1. rutile MgF2, interstitial As atom: r²SCAN distance between As and its nearest neighbor F in the +5 charge state 1.75 angstrom, distance between As and its nearest neighbor F in the +3 charge state 1.84 angstrom, distance between As and its nearest neighbor F in the +2 charge state 1.90 angstrom, distance between As and its nearest neighbor F in the +1 charge state 1.97 angstrom, distance between As and its nearest neighbor F in the 0 charge state 2.04 angstrom, distance between As and its nearest neighbor F in the -1 charge state 1.92 angstrom
2. α-CaF2, As substitutional on Ca: r²SCAN (remark: this charge state isn't settled) distance between As and its nearest neighbor F in the +3 charge state 1.73 angstrom, off-center displacement of As (charge state +3) 0.49 angstrom, distance between As and its nearest neighbor F in the 0 charge state 2.12 angstrom, off-center displacement of As (charge state 0) 0.01 angstrom, distance between As and its nearest neighbor F in the -1 charge state 2.11 angstrom, off-center displacement of As (charge state -1) 1.10 angstrom
3. α-AlF3 (R-3c), As on Al's site: r²SCAN distance between As and its nearest neighbor F in the +2 charge state 1.73 angstrom, off-center displacement of As (charge state +2) 0.00 angstrom, distance between As and its nearest neighbor F in the 0 charge state 2.01 angstrom, off-center displacement of As (charge state 0) 0.01 angstrom, distance between As and its nearest neighbor F in the -1 charge state 2.05 angstrom, off-center displacement of As (charge state -1) 0.02 angstrom